## interstitial oxygen near the interface between amorphous HfO₂ and the underlying amorphous In₂O₃, in amorphous In₂O₃, 1.0 Å from interface 1, coordinated by 1 Hf and 2 In in charge state +2 and by 2 Hf and 2 In in charge state -2
r²SCAN results
remark: one site in one model; the defect moves or rebonds away from this site; not converged with the cell's size; its depth differs with its charge; the same calculation in HSE06 missed its lab check
disproportionation energy U_eff for 2 D^q → D^(q+1) + D^(q−1), q = 0: 0.97 eV
disproportionation energy U_eff for 2 D^q → D^(q+1) + D^(q−1), q = -1: -0.45 eV

## gaseous Si(NHtBu)2, name: bis(tert-butylamido)silicon
binary-encounter-Bethe (BEB) theory on G0W0 levels//ωB97X-D3(BJ) results
remark: not checked against measurements
electron-impact ionisation rate coefficient for Maxwellian electrons at kT = 2 eV: 1.1e-15 m³/s
electron-impact ionisation rate coefficient for Maxwellian electrons at kT = 3 eV: 7.8e-15 m³/s
electron-impact ionisation rate coefficient for Maxwellian electrons at kT = 5 eV: 4.7e-14 m³/s
electron-impact ionisation rate coefficient for Maxwellian electrons at kT = 10 eV: 2.3e-13 m³/s

## β-Si₃N₄(0001) with 6.0 NH₂/nm² and 6.0 NH/nm², band of the antisymmetric N-H stretch of NH2 bonded to Hf (3 modes per cell) at the reacting site before the step N-H* + N-Hf(NH2)3* → (N)2Hf(NH2)2* + NH3 (earlier: HfCl4 binds at N-H and loses Cl as HCl, then NH3 replaces the grafted group's Cl with NH2, releasing HCl (three times)), 1.5 nm² per periodic cell
r2SCAN+rVV10 results
⟨d⟩ of the stretching bonds: 1.013 Å
interatomic force constant along the bond axis, from the Cartesian Hessian: 41.3 eV/Å²

## wurtzite-type AlN(0001) capacitor with O-terminated IrO₂(101) electrodes at zero bias, 8 cation planes thick, rutile IrO2 strained to fit the film, single domain, polarized from bottom to top, with one N vacancy in the outermost layer at the bottom interface, one per 50 Å², neutral cell, planes counted from the interface that the polarization points away from
r2SCAN+rVV10 results
remark: not checked against measurements; an electrode reconstructed
band shift ΔE in cation layer 1 (defective minus pristine, Fermi levels aligned): -0.30 eV
band shift ΔE in cation layer 2 (defective minus pristine, Fermi levels aligned): -0.31 eV
band shift ΔE in cation layer 3 (defective minus pristine, Fermi levels aligned): -0.28 eV
band shift ΔE in cation layer 4 (defective minus pristine, Fermi levels aligned): -0.23 eV
band shift ΔE in cation layer 5 (defective minus pristine, Fermi levels aligned): -0.18 eV
band shift ΔE in cation layer 6 (defective minus pristine, Fermi levels aligned): -0.13 eV